Calculated properties

With r²SCAN, we obtain for InYTe2 (space group Cm) a volume of 35 Å³/atom.
Calculations on TaWTi (space group #38) (at the lattice parameters of TaWMo) with HSE06 yield a density of states within about 0.2 eV of the Fermi level of 0.803 states/eV per atom.